First-principles data

RPBE//r2SCAN+rVV10 predicts that the etch step (*N)2(*NH)Si(OH) + HCl(g) → (*N)(*NH)SiCl(OH) + *NH (HCl breaking the Si-N back bond (to *N)) on β-Si<sub>3</sub>N<sub>4</sub>(0001) with OH and NH coverages of 6.0 and 6.0 nm⁻² (1.50 nm² slab model) (remark: not checked against measurements; the surface is metastable, as it has a lower form) has an adsorption energy before reaction (negative if bound) of -0.02 eV and a reaction energy (from the separated reactants to the product) of 0.77 eV. RPBE//r2SCAN+rVV10 gives the etch step *HfF4 + HCl(g) → *HfF4-Cl + H (on 1 O) (HCl splitting its H-Cl bond) on amorphous HfO<sub>2</sub> with 6.7 F/nm² (site with one Hf atom initially bonded to three O (1.96, 2.03, 2.03 Å) and four F (2.16, 2.18, 2.25, 2.43 Å), 1.19 nm² surface cell) (remark: not checked against measurements; one patch of a glass that a learned potential made; one site of one small amorphous model; the surface is metastable, as it has a lower form) an adsorption energy before reaction (negative if bound) of -0.18 eV. rev-vdW-DF2//r2SCAN+rVV10 predicts that the reaction AsH2C(CH3)3(g) → AsHC(CH3)3* + H* (dissociative adsorption) at neighbouring atoms of two dimers in one row (bare Ge and bare Ge) on clean Ge(001)-2×1 (2.56 nm² cell) (remark: not checked against measurements) has an adsorption energy before reaction (negative if bound) of -1.02 eV and a reaction energy (from the separated reactants to the product) of -1.25 eV. HSE06-D3(BJ)//r2SCAN+rVV10 gives the ligand transfer Cl* + HCOOH → HCOO* + HCl, which hands HCOO to a top Zn atom (originally bonded to 4 Cl) on δ-ZnCl2(100) (1.82 nm² cell) (remark: not checked against measurements) an adsorption energy before reaction (negative if bound) of -0.42 eV, a reaction energy (from the separated reactants to the separated products) of 0.33 eV, a reaction energy (from the separated reactants to the adsorbed products, before desorption) of 0.04 eV and a desorption energy of the gaseous product of 0.28 eV. HSE06-D3(BJ)//r2SCAN+rVV10 gives the reaction O-H* + SiMe3(OMe) → O-SiMe2(OMe)* + CH4 (first ligand exchange) on α-cristobalite SiO<sub>2</sub>(101) with 4.9 single Si-OH groups per nm² (lateral cell area of 1.63 nm²) (remark: not checked against measurements) an adsorption energy before reaction (negative if bound) of -0.86 eV, a reaction energy (from the separated reactants to the separated products) of -1.89 eV, a reaction energy (from the separated reactants to the adsorbed products, before desorption) of -2.08 eV and a desorption energy of the gaseous product of 0.19 eV. r2SCAN+rVV10 predicts that the etch step (*Si)GeH(OH)2 + HCl(g) → *SiH + GeHCl(OH)2(g) (HCl breaking the last Ge-Si back bond) on Si(111), with one H on each top Si atom (1.15 nm² cell) (remark: not checked against measurements) has an adsorption energy before reaction (negative if bound) of -0.41 eV, a reaction energy (from the separated reactants to the separated products) of -0.31 eV, a reaction energy (from the separated reactants to the adsorbed products, before desorption) of -0.53 eV and a desorption energy of the gaseous product of 0.22 eV. RPBE//r2SCAN+rVV10 predicts that the ligand transfer F* + BBr3 → Br* + BFBr2, which hands Br to the added Al atom (originally bonded to 5 F) on alpha-AlF<sub>3</sub> (01-12) slab with one surplus AlF<sub>3</sub> formula unit on the surface (A = 1.92 nm² per surface cell) (remark: not checked against measurements) has an adsorption energy before reaction (negative if bound) of 0.25 eV, a reaction energy (from the separated reactants to the separated products) of -0.28 eV, a reaction energy (from the separated reactants to the adsorbed products, before desorption) of -0.02 eV and a desorption energy of the gaseous product of -0.26 eV. ωB97M-V//r2SCAN+rVV10 predicts that the reaction Al(CH3)3(g) + H* → Al(CH3)2* + CH4(g) (exchange with a surface group; the molecule's C atom bonds to the surface group's H atom, and the rest of the molecule stays on the surface) at a surface P atom on H-covered GaP(001), 2×2 reconstructed (one H per dimer, 1.18 nm² cell) (remark: not checked against measurements) has an adsorption energy before reaction (negative if bound) of -1.06 eV, a reaction energy (from the separated reactants to the separated products) of -0.83 eV, a reaction energy (from the separated reactants to the adsorbed products, before desorption) of -1.11 eV and a desorption energy of the gaseous product of 0.28 eV.